Simulation summary

Y5CuIn4 (P4/mmm)
functional: r2SCAN
formation energy per atom: -0.56 eV/atom

RbTlSc2Se4 (P-6m2)
functional: GAM
formation energy per atom: -1.08 eV/atom

PtRu2NiGe4 (Pm)
functional: WC
remark: doubtful: it includes the strain energy of another functional's geometry
formation energy per atom: -0.34 eV/atom

Gd4BiSbC4 (P4/mmm)
functional: r2SCAN
formation energy per atom: 0.21 eV/atom

AgZnTe2 (I-42d)
functional: PBEsol
formation energy per atom: -0.12 eV/atom

Co2IrAl4 (R-3m)
functional: r2SCAN
formation energy per atom: -0.56 eV/atom

TiGaPt10P2 (I4/mmm)
functional: optPBE-vdW
formation energy per atom: -0.52 eV/atom

Ti3V3MoFe (R-3)
functional: HSE06
formation energy per atom: 0.20 eV/atom

MgHg2SSe2 (P3m1)
functional: r2SCAN
remark: doubtful
formation energy per atom: -0.52 eV/atom

Cd8S5Se2Te (P3m1)
functional: PET-OMat-S (machine-learned potential)
formation energy per atom: -0.60 eV/atom

YNi4GaAl2 (R-3m)
functional: PBEsol
formation energy per atom: -0.53 eV/atom

InGaN2 (R-3m)
functional: LDA
formation energy per atom: -0.33 eV/atom

Ti4NbGa3 (I4/mmm)
functional: SG4
formation energy per atom: -0.46 eV/atom

PbTa5Ge6 (Cmmm)
functional: PBEsol
formation energy per atom: 0.08 eV/atom

Mg2OS (Pmmn)
functional: PBEsol
formation energy per atom: -2.08 eV/atom

Rb2Ga2PbSn (P4mm)
functional: PBEsol+D3
remark: doubtful: it includes the strain energy of another functional's geometry
formation energy per atom: -0.20 eV/atom